Relaxed structures from a DFT study of Cu on Zn's site in MgZnO2 (Pmc21)

They can include metastable forms and reference structures, such as a clean host or a free molecule. Learned potentials proposed many of the starting structures, and made any amorphous part.

A periodic cell (CuMg16O32Zn15, charge -1), relaxed in r2SCAN:
64
Lattice="-6.5291 5.614 5.1527 -6.5291 5.614 -5.1527 -6.5291 -5.614 5.1527" pbc="T T T"
Mg -9.794 4.666 -2.572
Mg -6.526 4.664 -2.582
O -8.164 3.745 -1.996
O -4.898 3.737 -1.992
O -9.813 6.539 -1.975
Mg -6.532 0.946 -0.017
Mg -3.269 0.946 -0.017
Mg -13.056 0.967 0.034
Mg -9.801 0.967 0.032
Zn -11.43 3.741 0.013
Zn -4.899 3.75 -0.002
Zn -8.158 3.755 -0.008
Mg -9.789 6.578 -0.007
Zn -11.429 9.365 -0.007
O -11.429 1.877 0.487
O -8.145 1.872 0.575
O -4.901 1.858 0.569
O -13.073 4.711 0.591
O -9.787 4.71 0.591
O -6.524 4.705 0.607
O -11.428 7.478 0.58
O -13.062 10.302 0.597
Mg -9.797 -0.96 2.567
Mg -6.535 -0.947 2.583
Cu -11.387 1.821 2.649
Zn -14.689 1.868 2.573
Zn -8.165 1.869 2.57
Zn -4.898 1.867 2.564
Mg -13.06 4.641 2.565
Mg -9.803 4.635 2.564
Mg -6.531 4.669 2.577
Zn -14.698 7.479 2.578
Zn -11.427 7.469 2.572
O -8.162 -1.875 3.158
O -4.9 -1.842 3.158
O -13.16 0.871 3.193
O -9.677 0.852 3.204
O -6.514 0.927 3.177
O -14.705 3.757 3.16
O -11.434 3.844 3.197
O -8.154 3.756 3.16
O -4.901 3.753 3.154
O -16.31 6.525 3.199
O -13.063 6.529 3.165
O -9.792 6.525 3.165
Zn -8.171 -1.863 5.146
Mg -13.044 0.971 5.126
Mg -9.811 0.968 5.136
Mg -6.538 0.964 5.145
Zn -14.686 3.748 5.149
Zn -11.431 3.732 5.14
Zn -8.168 3.747 5.149
O -8.185 -3.746 5.729
O -14.687 1.867 5.741
O -8.168 1.867 5.742
O -16.325 4.687 5.746
O -9.803 -0.912 5.762
O -11.428 1.864 5.796
O -13.069 4.702 5.768
O -9.789 4.7 5.765
Mg -9.799 -0.945 7.732
Zn -14.686 1.86 7.728
Zn -11.429 1.868 7.787
O -13.074 0.91 8.354

A periodic cell (CuMg16O32Zn15, charge +1, atomic moments summing to 1.9 μB), relaxed in r2SCAN:
64
Lattice="-6.5291 5.614 5.1527 -6.5291 5.614 -5.1527 -6.5291 -5.614 5.1527" pbc="T T T"
Mg -6.522 4.622 -2.589
O -4.899 3.743 -1.983
O -8.162 3.754 -1.991
O -9.78 6.528 -1.978
Mg -9.782 0.946 0.009
Mg -6.53 0.962 -0.003
Mg -3.267 0.962 -0.003
Zn -8.16 3.747 -0.002
Zn -4.899 3.741 0.006
Zn -11.429 3.772 0.004
Mg -9.793 6.571 0.002
Zn -11.428 9.351 -0.008
O -8.167 1.864 0.597
O -4.899 1.86 0.592
O -13.062 4.694 0.599
O -9.795 4.693 0.599
O -6.531 4.701 0.601
O -11.427 7.472 0.582
O -13.056 10.309 0.6
O -11.427 1.873 0.703
Mg -9.802 -0.995 2.563
Mg -6.529 -0.965 2.573
Mg -3.269 -0.966 2.572
Zn -14.701 1.877 2.571
Cu -11.424 1.91 2.622
Zn -8.154 1.876 2.571
Zn -4.898 1.867 2.574
Mg -16.326 4.657 2.58
Mg -13.081 4.685 2.565
Mg -9.776 4.684 2.565
Mg -6.53 4.657 2.579
Zn -14.698 7.483 2.574
Zn -11.427 7.48 2.572
O -12.993 0.926 3.138
O -9.859 0.92 3.138
O -11.43 3.755 3.132
O -8.163 -1.862 3.162
O -4.899 -1.877 3.181
O -6.545 0.915 3.175
O -14.686 3.744 3.164
O -8.17 3.744 3.164
O -4.899 3.745 3.159
O -16.334 6.537 3.193
O -13.064 6.542 3.177
O -9.79 6.541 3.178
Mg -6.544 -4.667 5.161
Zn -8.167 -1.868 5.15
Mg -9.799 0.95 5.162
Mg -13.055 0.951 5.163
Mg -6.533 0.958 5.155
Zn -14.693 3.747 5.155
Zn -8.162 3.747 5.155
Zn -11.428 3.762 5.158
O -8.159 -3.751 5.75
O -14.683 1.859 5.73
O -11.427 1.871 5.716
O -8.172 1.859 5.73
O -13.054 4.695 5.747
O -9.8 4.695 5.746
O -9.795 -0.914 5.754
O -16.329 4.694 5.752
Zn -14.686 1.868 7.727
Zn -11.427 1.862 7.712
O -13.049 0.923 8.345

A periodic cell (CuMg16O32Zn15, charge +3), relaxed in r2SCAN with forces of up to 0.35 eV/Å left:
64
Lattice="-6.5291 5.614 5.1527 -6.5291 5.614 -5.1527 -6.5291 -5.614 5.1527" pbc="T T T"
Mg -6.511 4.456 -2.753
Mg -9.783 4.665 -2.551
O -8.137 3.79 -1.984
O -4.922 3.75 -1.972
O -9.785 6.528 -1.961
Mg -9.747 0.897 0.004
Mg -3.321 0.935 0.003
Mg -6.557 0.962 0.038
Zn -8.165 3.744 0.001
Zn -4.918 3.716 0.017
Zn -11.466 3.876 0.008
Mg -9.793 6.577 0.007
Zn -11.412 9.309 0
Mg -13.061 6.581 0.053
O -11.507 1.82 0.496
O -13.093 10.295 0.48
O -4.92 1.842 0.622
O -8.2 1.866 0.627
O -6.542 4.647 0.64
O -13.093 4.691 0.635
O -9.812 4.684 0.594
O -11.423 7.46 0.634
O -11.95 1.379 1.833
Zn -15.005 2.049 2.414
Mg -9.786 4.717 2.547
Mg -9.825 -1 2.577
Mg -6.561 -0.953 2.619
Zn -8.115 1.829 2.586
Zn -4.934 1.83 2.59
Mg -6.558 4.519 2.619
Mg -16.368 4.655 2.647
Mg -13.12 4.676 2.593
Zn -14.675 7.492 2.641
Zn -11.455 7.455 2.61
O -8.187 -1.854 3.196
O -4.905 -1.857 3.195
O -6.539 0.905 3.238
Cu -10.933 2.126 3.153
O -14.712 3.741 3.198
O -8.246 3.701 3.177
O -4.907 3.699 3.192
O -11.459 3.836 3.226
O -16.337 6.545 3.198
O -13.077 6.524 3.226
O -9.817 6.533 3.204
O -9.711 0.827 3.326
Mg -6.652 -4.725 4.949
Zn -8.18 -1.861 5.16
Zn -14.711 3.739 5.185
Zn -8.24 3.695 5.156
Mg -9.725 0.855 5.332
Zn -11.475 3.861 5.267
O -11.372 1.894 5.635
O -8.175 -3.785 5.692
O -9.812 -0.999 5.842
O -14.715 1.872 5.762
O -8.15 1.862 5.816
O -16.353 4.683 5.772
O -13.114 4.707 5.808
O -9.806 4.695 5.789
Mg -13.055 0.945 5.855
Zn -11.335 1.938 7.731
Zn -14.81 1.929 7.754
O -13.044 0.913 8.082

A periodic cell (CuMg16O32Zn15, charge +3, atomic moments summing to 1.9 μB), relaxed in r2SCAN:
64
Lattice="-6.5291 5.614 5.1527 -6.5291 5.614 -5.1527 -6.5291 -5.614 5.1527" pbc="T T T"
Mg -6.529 4.638 -2.581
O -8.161 3.747 -1.988
O -4.899 3.752 -1.979
O -9.795 6.525 -1.976
Mg -9.768 0.952 0.005
Mg -6.522 0.963 -0.001
Mg -3.275 0.962 -0.001
Zn -8.159 3.749 -0.006
Zn -4.899 3.745 0.006
Zn -11.428 3.764 -0.015
Mg -13.054 6.567 0.012
Mg -9.801 6.566 0.011
Zn -11.428 9.357 -0.007
O -8.155 1.874 0.592
O -4.898 1.874 0.599
O -13.053 4.674 0.603
O -9.803 4.672 0.603
O -6.532 4.709 0.579
O -11.427 7.487 0.596
O -13.055 10.313 0.604
O -11.428 1.869 0.697
Mg -9.797 -0.976 2.571
Mg -6.529 -0.969 2.569
Mg -3.268 -0.971 2.568
Cu -11.428 1.828 2.598
Zn -14.751 1.9 2.556
Zn -8.105 1.901 2.556
Zn -4.898 1.874 2.578
Mg -13.083 4.644 2.572
Mg -9.771 4.643 2.572
Mg -6.523 4.663 2.57
Zn -14.684 7.483 2.578
Zn -11.427 7.49 2.574
O -13.041 0.991 3.129
O -9.814 0.992 3.129
O -8.165 -1.866 3.164
O -4.899 -1.887 3.179
O -6.53 0.912 3.176
O -11.427 3.638 3.155
O -14.704 3.747 3.173
O -8.15 3.747 3.173
O -4.898 3.746 3.164
O -13.049 6.521 3.168
O -9.805 6.521 3.168
O -16.327 6.551 3.184
Zn -8.167 -1.865 5.146
Mg -6.559 -4.662 5.159
Mg -13.066 0.976 5.172
Mg -9.789 0.977 5.172
Zn -14.704 3.743 5.156
Zn -11.428 3.741 5.18
Zn -8.15 3.743 5.156
O -8.171 -3.739 5.744
O -9.794 -0.904 5.731
O -14.697 1.869 5.747
O -11.428 1.871 5.734
O -8.158 1.87 5.747
O -13.053 4.683 5.731
O -9.803 4.681 5.73
O -16.329 4.699 5.756
Mg -9.803 -0.951 7.722
Zn -14.699 1.869 7.731
Zn -11.427 1.862 7.715
O -13.056 0.937 8.338

A periodic cell (CuMg16O32Zn15, charge +2, atomic moments summing to 2.8 μB), relaxed in r2SCAN:
64
Lattice="-6.5291 5.614 5.1527 -6.5291 5.614 -5.1527 -6.5291 -5.614 5.1527" pbc="T T T"
Mg -6.532 4.645 -2.583
O -8.162 3.752 -1.991
O -4.899 3.762 -1.985
O -9.803 6.52 -1.972
Mg -9.771 0.954 0.011
Mg -6.521 0.96 -0.006
Mg -3.276 0.959 -0.005
Zn -8.159 3.749 -0.007
Zn -4.898 3.747 0.003
Zn -11.428 3.761 -0.011
Mg -13.052 6.566 0.01
Mg -9.802 6.565 0.01
Zn -11.428 9.358 -0.008
O -8.152 1.872 0.589
O -4.898 1.872 0.595
O -13.053 4.677 0.605
O -9.802 4.676 0.604
O -6.533 4.712 0.582
O -11.427 7.485 0.593
O -13.057 10.316 0.605
O -11.428 1.868 0.708
Mg -9.794 -0.969 2.569
Mg -6.528 -0.967 2.569
Mg -3.27 -0.969 2.568
Cu -11.429 1.809 2.617
Zn -14.759 1.898 2.559
Zn -8.096 1.899 2.559
Zn -4.898 1.874 2.578
Mg -13.08 4.644 2.571
Mg -9.774 4.644 2.571
Mg -6.523 4.671 2.569
Zn -14.685 7.481 2.58
Zn -11.427 7.489 2.575
O -13.063 0.986 3.133
O -9.793 0.987 3.131
O -11.427 3.638 3.143
O -8.165 -1.861 3.161
O -4.899 -1.883 3.178
O -6.523 0.908 3.181
O -14.706 3.752 3.169
O -8.149 3.753 3.169
O -4.898 3.753 3.16
O -16.329 6.548 3.193
O -13.05 6.515 3.17
O -9.804 6.515 3.171
Zn -8.167 -1.864 5.145
Mg -6.556 -4.66 5.164
Mg -13.07 0.974 5.166
Mg -9.785 0.975 5.165
Zn -14.703 3.744 5.155
Zn -11.428 3.738 5.172
Zn -8.151 3.744 5.155
O -8.175 -3.742 5.742
O -9.793 -0.901 5.734
O -14.699 1.866 5.744
O -11.428 1.864 5.728
O -8.156 1.867 5.744
O -13.05 4.684 5.733
O -9.806 4.683 5.732
O -16.327 4.702 5.756
Mg -9.803 -0.944 7.721
Zn -14.699 1.868 7.733
Zn -11.427 1.861 7.716
O -13.055 0.934 8.347

A periodic cell (CuMg16O32Zn15, charge -1), relaxed in r2SCAN:
64
Lattice="-6.5291 5.614 5.1527 -6.5291 5.614 -5.1527 -6.5291 -5.614 5.1527" pbc="T T T"
Mg -9.8 4.683 -2.561
Mg -6.532 4.684 -2.577
O -8.166 3.76 -1.991
O -4.905 3.753 -1.984
O -9.825 6.56 -1.965
Mg -13.061 0.988 0.044
Mg -9.807 0.987 0.043
Mg -6.532 0.962 -0.012
Mg -3.276 0.96 -0.011
Zn -11.432 3.752 0.048
Zn -8.159 3.772 -0.005
Zn -4.907 3.767 0.003
Mg -9.796 6.591 0.003
Zn -11.432 9.385 0.003
O -11.434 1.89 0.519
O -8.145 1.89 0.577
O -4.904 1.878 0.579
O -13.08 4.727 0.602
O -9.783 4.726 0.605
O -6.529 4.727 0.615
O -11.432 7.498 0.588
O -13.069 10.321 0.602
Mg -9.809 -0.929 2.574
Mg -6.538 -0.929 2.593
Zn -14.725 1.904 2.565
Zn -8.142 1.904 2.566
Zn -4.907 1.893 2.573
Mg -13.053 4.645 2.576
Mg -9.821 4.643 2.578
Mg -6.532 4.698 2.586
Zn -14.704 7.49 2.585
Zn -11.432 7.484 2.579
Cu -11.433 1.622 2.696
O -8.173 -1.853 3.16
O -4.905 -1.818 3.187
O -13.212 0.894 3.204
O -9.655 0.895 3.206
O -6.515 0.946 3.19
O -14.713 3.782 3.167
O -11.437 3.811 3.194
O -8.155 3.784 3.164
O -4.902 3.779 3.161
O -13.067 6.539 3.171
O -9.798 6.537 3.171
O -16.323 6.551 3.21
Zn -8.18 -1.836 5.148
Mg -13.052 0.993 5.14
Mg -9.815 0.996 5.143
Zn -11.434 3.749 5.13
Mg -6.542 0.98 5.159
Zn -14.689 3.762 5.155
Zn -8.175 3.766 5.153
O -8.194 -3.721 5.727
O -9.814 -0.886 5.764
O -14.696 1.884 5.751
O -11.435 1.886 5.808
O -8.171 1.887 5.751
O -16.324 4.705 5.752
O -13.072 4.719 5.776
O -9.797 4.717 5.776
Mg -9.802 -0.916 7.735
Zn -14.695 1.876 7.737
Zn -11.436 1.901 7.797
O -13.077 0.937 8.363

A periodic cell (CuMg16O32Zn15, charge -1), relaxed in r2SCAN with forces of up to 0.16 eV/Å left:
64
Lattice="-6.5291 5.614 5.1527 -6.5291 5.614 -5.1527 -6.5291 -5.614 5.1527" pbc="T T T"
Mg -9.781 4.662 -2.565
Mg -6.506 4.669 -2.567
O -8.148 3.747 -1.993
O -4.892 3.715 -1.986
O -9.793 6.535 -1.971
Mg -6.519 0.935 -0.01
Mg -3.254 0.939 -0.009
Mg -9.79 0.958 0.043
Zn -11.417 3.727 0.026
Zn -8.146 3.75 -0.003
Zn -4.892 3.74 0.004
Mg -9.773 6.573 -0.003
Zn -11.423 9.353 0
Mg -13.035 0.962 0.068
O -11.407 1.869 0.539
O -4.888 1.847 0.573
O -8.132 1.861 0.577
O -13.067 4.707 0.586
O -9.775 4.708 0.597
O -6.514 4.704 0.614
O -11.417 7.463 0.585
O -13.053 10.292 0.61
Mg -9.786 -1.009 2.569
Mg -6.527 -0.958 2.594
Zn -14.646 1.849 2.589
Zn -8.165 1.866 2.572
Zn -4.884 1.86 2.567
Mg -13.075 4.642 2.556
Mg -9.798 4.623 2.569
Mg -16.325 4.655 2.59
Mg -6.524 4.662 2.586
Zn -11.421 7.444 2.579
Zn -14.697 7.477 2.584
Cu -11.163 1.954 2.697
O -8.146 -1.897 3.163
O -4.886 -1.842 3.17
O -9.664 0.793 3.21
O -13.081 0.889 3.183
O -6.509 0.92 3.177
O -14.7 3.746 3.163
O -8.147 3.748 3.169
O -4.897 3.744 3.162
O -11.454 3.858 3.197
O -16.303 6.512 3.21
O -13.066 6.518 3.172
O -9.778 6.508 3.172
Mg -13.021 0.966 5.118
Mg -9.801 0.951 5.143
Mg -6.53 0.96 5.144
Zn -8.166 -1.877 5.151
Zn -14.67 3.734 5.15
Zn -11.423 3.716 5.151
Zn -8.162 3.74 5.16
O -8.174 -3.759 5.741
O -14.666 1.851 5.745
O -8.163 1.855 5.746
O -9.794 -0.924 5.774
O -11.414 1.854 5.808
O -16.312 4.675 5.751
O -13.057 4.692 5.778
O -9.788 4.692 5.77
Zn -14.662 1.834 7.735
Zn -11.42 1.865 7.8
O -13.054 0.895 8.382

A periodic cell (CuMg40O80Zn39, charge -1), relaxed in r2SCAN with forces of up to 0.12 eV/Å left:
160
Lattice="13.0582 0 0 6.5291 5.614 -10.3053 6.5291 11.228 5.1527" pbc="T T T"
Mg 6.534 4.667 -7.735
Mg 9.791 4.658 -7.736
Mg 13.055 4.659 -7.723
Mg 16.327 4.659 -7.723
Cu 8.203 7.402 -7.675
Zn 11.425 7.492 -7.738
Zn 14.692 7.487 -7.733
Zn 17.96 7.489 -7.735
Mg 9.779 10.242 -7.737
Mg 19.594 10.245 -7.737
Mg 13.057 10.273 -7.726
Mg 16.319 10.273 -7.727
O 6.427 6.487 -7.114
O 9.913 6.473 -7.103
O 13.077 6.532 -7.133
O 16.305 6.531 -7.133
O 11.434 9.376 -7.136
O 14.688 9.372 -7.139
O 17.941 9.376 -7.137
O 21.215 9.433 -7.112
O 13.056 12.146 -7.123
O 16.316 12.146 -7.123
O 19.575 12.137 -7.129
O 22.857 12.135 -7.128
Zn 4.913 3.754 -5.161
Zn 8.165 3.756 -5.157
Zn 11.413 3.752 -5.159
Mg 6.54 6.585 -5.184
Mg 9.784 6.582 -5.174
Mg 13.05 6.575 -5.165
Mg 16.329 6.575 -5.165
Zn 8.157 9.338 -5.176
Zn 17.96 9.357 -5.15
Mg 13.056 12.178 -5.15
Mg 19.59 12.161 -5.157
Mg 22.847 12.161 -5.156
Zn 14.692 3.748 -5.139
Zn 11.412 9.358 -5.148
Zn 14.686 9.356 -5.148
Mg 16.323 12.178 -5.15
Zn 14.687 14.974 -5.143
Zn 17.956 14.963 -5.143
Zn 21.217 14.96 -5.145
Zn 24.477 14.963 -5.143
O 13.05 4.702 -4.558
O 16.333 4.702 -4.559
O 11.425 7.479 -4.553
O 14.689 7.473 -4.567
O 17.956 7.478 -4.555
O 11.42 13.074 -4.562
O 14.69 13.081 -4.563
O 17.96 13.074 -4.563
O 21.219 13.075 -4.56
O 13.049 15.911 -4.561
O 16.328 15.911 -4.561
O 6.537 4.705 -4.546
O 9.79 4.703 -4.541
O 8.162 7.472 -4.526
O 9.793 10.303 -4.523
O 13.056 10.307 -4.544
O 16.319 10.307 -4.544
O 19.581 10.304 -4.524
O 19.589 15.919 -4.548
O 22.846 15.919 -4.547
Zn 4.901 1.87 -2.565
Zn 8.164 1.873 -2.573
Zn 11.428 1.869 -2.562
Mg 6.531 4.667 -2.579
Mg 9.792 4.665 -2.575
Mg 13.055 4.664 -2.582
Mg 16.326 4.665 -2.583
Zn 8.157 7.485 -2.559
Zn 11.416 7.486 -2.574
Zn 14.686 7.478 -2.58
Zn 17.958 7.486 -2.577
Mg 9.789 10.269 -2.561
Mg 13.057 10.264 -2.573
Mg 16.325 10.265 -2.573
Mg 19.592 10.267 -2.562
Zn 11.425 13.082 -2.569
Zn 14.695 13.088 -2.57
Zn 17.968 13.08 -2.569
Zn 21.225 13.092 -2.564
Zn 14.693 1.876 -2.52
O 4.901 3.759 -1.996
O 8.161 3.757 -1.99
O 11.422 3.758 -1.993
O 14.691 3.78 -2.007
O 6.523 6.531 -1.955
O 9.793 6.531 -1.955
O 13.052 6.537 -1.974
O 16.323 6.538 -1.975
O 8.162 9.367 -1.961
O 11.425 9.368 -1.976
O 14.691 9.362 -1.986
O 17.956 9.367 -1.976
O 13.062 12.133 -1.969
O 16.327 12.134 -1.969
O 11.426 14.96 -1.997
O 14.69 14.965 -1.991
O 17.958 14.957 -1.995
O 21.22 14.975 -1.981
O 9.793 12.139 -1.948
O 19.598 12.137 -1.949
Mg 3.26 0.964 0.025
Mg 6.533 0.951 -0.002
Mg 9.791 0.951 0
Mg 13.065 0.965 0.029
Zn 4.896 3.749 -0.002
Zn 8.165 3.749 0
Zn 11.433 3.747 0.001
Zn 14.697 3.736 0.012
Mg 6.528 6.569 0.01
Mg 9.793 6.57 0.01
Mg 13.057 6.573 -0.001
Mg 16.324 6.574 -0.002
Zn 8.165 9.362 0.022
Zn 11.428 9.359 0.011
Zn 14.695 9.357 0.005
Zn 17.961 9.359 0.011
Mg 9.795 12.19 0.027
Mg 13.062 12.184 0.004
Mg 16.325 12.184 0.005
Mg 19.593 12.189 0.025
O 1.634 1.872 0.48
O 4.915 1.869 0.571
O 8.162 1.866 0.578
O 11.409 1.868 0.573
O 3.277 4.711 0.592
O 6.535 4.699 0.608
O 9.793 4.7 0.607
O 13.053 4.71 0.592
O 8.161 7.475 0.598
O 11.424 7.478 0.592
O 14.691 7.476 0.587
O 17.957 7.478 0.592
O 9.799 10.311 0.62
O 13.063 10.31 0.608
O 16.324 10.31 0.609
O 19.588 10.311 0.621
O 11.436 13.095 0.591
O 14.694 13.093 0.587
O 17.952 13.093 0.593
O 21.222 13.094 0.618
Zn 4.889 7.476 2.582
Zn 8.156 7.486 2.587
Zn 11.425 7.477 2.582
Zn 14.688 7.455 2.579
Mg 6.523 10.274 2.595
Mg 9.798 10.274 2.594
Mg 13.062 10.264 2.581
Mg 16.318 10.264 2.581
O 14.69 9.348 3.166
O 8.161 9.367 3.167
O 11.43 9.36 3.168
O 17.949 9.36 3.168
O 9.812 12.139 3.184
O 13.066 12.137 3.177
O 16.317 12.138 3.178
O 19.573 12.139 3.186

A periodic cell (CuMg40O80Zn39, charge +1, atomic moments summing to 1.9 μB), relaxed in r2SCAN:
160
Lattice="13.0582 0 0 6.5291 5.614 -10.3053 6.5291 11.228 5.1527" pbc="T T T"
Mg 6.544 4.621 -7.733
Mg 9.785 4.613 -7.733
Mg 13.055 4.65 -7.731
Mg 16.327 4.654 -7.732
Cu 8.172 7.524 -7.669
Zn 11.436 7.496 -7.73
Zn 14.688 7.484 -7.721
Zn 17.948 7.5 -7.728
Mg 9.807 10.307 -7.733
Mg 13.057 10.274 -7.726
Mg 16.317 10.275 -7.726
Mg 19.565 10.309 -7.734
O 6.602 6.542 -7.159
O 9.73 6.527 -7.159
O 21.211 9.373 -7.167
O 13.039 6.53 -7.122
O 16.343 6.533 -7.122
O 11.411 9.361 -7.14
O 14.687 9.361 -7.137
O 17.963 9.364 -7.138
O 13.055 12.143 -7.122
O 16.316 12.143 -7.122
O 19.58 12.161 -7.121
O 22.85 12.16 -7.121
Zn 14.692 3.747 -5.159
Zn 14.688 14.961 -5.161
Zn 17.953 14.971 -5.153
Zn 21.216 14.978 -5.153
Zn 24.481 14.975 -5.153
Zn 4.888 3.738 -5.14
Zn 8.16 3.725 -5.135
Zn 11.432 3.736 -5.138
Mg 6.535 6.56 -5.132
Mg 9.789 6.556 -5.133
Mg 13.058 6.562 -5.141
Mg 16.321 6.565 -5.141
Zn 8.156 9.374 -5.135
Zn 11.427 9.36 -5.143
Zn 14.685 9.359 -5.144
Zn 17.943 9.361 -5.142
Mg 13.057 12.186 -5.149
Mg 16.322 12.186 -5.149
Mg 19.584 12.198 -5.149
Mg 22.852 12.2 -5.149
O 6.528 4.694 -4.555
O 9.792 4.692 -4.553
O 8.163 7.483 -4.592
O 11.416 7.469 -4.584
O 14.689 7.472 -4.57
O 17.963 7.47 -4.583
O 9.786 10.312 -4.565
O 19.587 10.311 -4.563
O 11.428 13.096 -4.556
O 14.689 13.087 -4.557
O 17.951 13.094 -4.555
O 21.218 13.096 -4.561
O 13.063 4.692 -4.54
O 16.318 4.695 -4.54
O 13.053 10.31 -4.547
O 16.319 10.31 -4.546
O 13.065 15.925 -4.54
O 16.314 15.922 -4.54
O 19.582 15.927 -4.546
O 22.853 15.928 -4.546
Zn 4.897 1.865 -2.563
Zn 8.164 1.862 -2.563
Zn 11.435 1.864 -2.564
Zn 14.695 1.863 -2.595
Mg 6.529 4.65 -2.576
Mg 9.793 4.65 -2.575
Mg 13.059 4.652 -2.569
Mg 16.322 4.653 -2.568
Zn 8.157 7.489 -2.577
Zn 11.421 7.484 -2.58
Zn 14.685 7.487 -2.577
Zn 17.951 7.484 -2.58
Mg 9.795 10.276 -2.58
Mg 13.057 10.27 -2.57
Mg 16.323 10.27 -2.569
Mg 19.587 10.274 -2.578
Zn 11.436 13.099 -2.565
Zn 14.695 13.075 -2.567
Zn 17.96 13.094 -2.565
Zn 21.226 13.1 -2.571
O 4.896 3.749 -1.982
O 8.161 3.749 -1.985
O 11.427 3.749 -1.983
O 14.691 3.735 -1.958
O 6.529 6.528 -1.989
O 9.787 6.529 -1.989
O 13.053 6.529 -1.982
O 16.32 6.529 -1.981
O 8.162 9.368 -1.998
O 11.422 9.363 -1.994
O 14.69 9.365 -1.987
O 17.959 9.362 -1.993
O 9.8 12.148 -1.978
O 13.059 12.141 -1.963
O 16.33 12.141 -1.963
O 19.594 12.145 -1.977
O 11.432 14.992 -1.979
O 14.691 14.962 -1.974
O 17.953 14.984 -1.977
O 21.221 14.989 -1.991
Mg 3.275 0.943 0.024
Mg 13.052 0.945 0.024
Mg 6.531 0.954 0.003
Mg 9.796 0.956 0.004
Zn 8.164 3.744 0.004
Zn 4.905 3.75 0.001
Zn 11.42 3.75 0
Zn 14.691 3.776 0.01
Mg 6.53 6.571 -0.009
Mg 9.793 6.571 -0.008
Mg 13.056 6.58 -0.008
Mg 16.325 6.581 -0.006
Zn 8.167 9.36 0.001
Zn 11.427 9.359 0.003
Zn 14.696 9.359 0.006
Zn 17.963 9.359 0.004
Mg 9.798 12.183 -0.006
Mg 13.059 12.179 0.01
Mg 16.329 12.18 0.01
Mg 19.591 12.182 -0.006
O 4.892 1.863 0.604
O 8.162 1.859 0.6
O 11.435 1.864 0.605
O 3.265 4.698 0.606
O 6.53 4.697 0.606
O 9.795 4.697 0.605
O 13.058 4.699 0.605
O 8.161 7.475 0.579
O 11.423 7.474 0.585
O 14.69 7.473 0.587
O 17.958 7.474 0.586
O 9.796 10.316 0.605
O 13.059 10.306 0.605
O 16.329 10.306 0.605
O 19.594 10.315 0.606
O 11.424 13.086 0.6
O 14.693 13.079 0.6
O 17.964 13.084 0.601
O 21.223 13.091 0.583
O 1.636 1.879 0.716
Zn 4.903 7.492 2.577
Zn 8.155 7.482 2.57
Zn 11.41 7.492 2.575
Zn 14.684 7.496 2.577
Mg 6.533 10.277 2.579
Mg 9.79 10.277 2.579
Mg 13.055 10.271 2.578
Mg 16.326 10.271 2.578
O 8.161 9.364 3.162
O 11.419 9.371 3.167
O 14.69 9.374 3.166
O 17.961 9.372 3.167
O 13.056 12.144 3.188
O 16.331 12.145 3.188
O 9.782 12.152 3.213
O 19.607 12.153 3.213
